Simulation summary

LDA gives Ta$_{2}$O$_{5}$ (Cm, #8) ([001], [010] shear strain component = +1.5%) a harmonic average of the effective mass of holes over crystal directions of 2.234 m₀, a strain-induced change in total energy of 0.583 meV per atom and a tangential stress of 1.000 GPa.